{"formula": "Ba2NiP", "sg": "R3m", "case": "neutral Ni-on-P antisite, 28-atom cell", "xc": "HSE06", "density of states within about 0.4 eV of the Fermi level [states/eV per atom]": 0.446}
{"formula": "ordered Zr0.4Ti0.6O", "sg": "C2/m", "xc": "r2SCAN", "calculated band gap [eV]": 0.0}
{"formula": "Ir2LaB2N", "sg": "I4/mmm", "xc": "PBEsol", "density of states within about 0.4 eV of the Fermi level [states/eV per atom]": 0.201}
{"formula": "AuPd3La2As4", "sg": "P-4m2", "xc": "r2SCAN+D3(BJ)-ATM+SOC", "density of states within about 0.4 eV of the Fermi level [states/eV per atom]": 0.355}